| Formula | observed | Theory | Calculated smallest direct gap [eV] |
|---|---|---|---|
| zinc telluride | band gap 2.3 eV (bulk) | hybrid DFT (HSE06) | 2.262 |